Calculated properties

single W adatom on Si(100)-(2×1), with one OH and one H on each dimer, and every OH on the same side of the row, surface reaction allowed | r2SCAN+rVV10 (remark: this method missed its lab check; may include a change of the surface itself; an atom lies within the surface; it reacts with the surface, and a lower structure may well be missing) | adsorption energy relative to the isolated gas-phase atom (positive = exothermic) 5.10 eV
homogeneous gas reaction Ga(C2H5)3 + F → Ga(CH3CH)(C2H5)2 + HF (abstraction by F) | ωB97X-D3(BJ) | entropy of activation at 298 K with respect to the free reactants (doublet channel, 1 bar standard state) -122.9 J/(mol K) | ΔE_ZPE (doublet TS minus separated reactants) -8.6 kJ/mol